Computed values

Compound  Symmetry  Method  Effective mass of electrons [m₀]
Ge2 S3 Se1 Sn2  Pm, #6  r2SCAN, over all directions  0.30
Ge1 Hf4 Se9  R-3m, #166  r2SCAN+rVV10, without spin-orbit coupling, over all directions  0.32
BaAu2GeS4  I222  r2SCAN, without spin-orbit coupling, over all directions  0.35
Ca2 Hf1 N4 Sn1  C2/m, #12  HSE06 with spin-orbit coupling where it matters, over all directions  0.45